First-principles data

We ran non-spin-polarized r²SCAN+rVV10//rev-vdW-DF2 on CHCCHCCH* → CHCCH* + CHC* on Mo(110) (remark: the same calculation in rev-vdW-DF2 missed its lab check; these minima needn't be the lowest) and found that its forward barrier height from the neighbouring reactant-side minimum to the transition state is 0.917 eV and its intrinsic reverse barrier from the local minimum adjoining the transition state on the product side is 0.075 eV.